Calculated properties

According to mBEEF, Ta4Ni3PtSi4 in P-43m has a volume of 15.2 Å³ per atom.
According to HSE06, Zn at the Zr position in Zr3O in P6_322 (1 of 18 replaced) has a density of states within about 0.4 eV of the Fermi level of 0.449 states/eV per atom.
According to vdW-DF2, CaFAt in P4/nmm (remark: doubtful: it includes the strain energy of another functional's geometry) has an energy of formation of -2.96 eV per atom.
At the LDA level, corundum-type In2O3 in R-3c shows a calculated widest gap near the Fermi level of 1.046 eV and a calculated gap between filled and empty levels of 1.046 eV. Experiment gives In2O3 (R-3c) an optical gap of 3.7 eV (corundum (α)).